We ran r²SCAN on triclinic ordered In₁.₅Ga₁.₅NPAs (#1) and found that its mean distance from In to its nearest neighbour is 2.177 Å.
When triclinic ordered Ga₂Al₀.₅In₀.₅NAs₂ (#1) is calculated with r²SCAN, the mean distance from In to its nearest neighbour is 2.175 Å.